First-principles data

PET-MAD-S 1.6 (machine-learned potential) gives Pb2SiTeSe3 in P21/m an energy of formation of -0.54 eV/atom.
rev-vdW-DF2 gives Hf3SnS7Se in P3m1 an energy of formation of -1.38 eV/atom.
SevenNet-l3i5 (machine-learned potential) gives Pd2CuIn in Fm-3m an energy of formation of -0.40 eV/atom.
GGA-PBEsol predicts that FeIrNiAl in Pmmm has an energy of formation of -0.35 eV/atom.
vdW-DF2 predicts that Cu2HgSiSe4 in I-42m has an energy of formation of -0.24 eV/atom.
PET-OMAD-S (machine-learned potential) gives NbSnSi6C4Ge4 in Amm2 an energy of formation of 0.28 eV/atom.
PET-OMat-S (machine-learned potential) predicts that TaNbNi3 in P4mm has an energy of formation of -0.24 eV/atom.
TM gives Cs2NbVS4 in P-6m2 an energy of formation of -1.10 eV/atom.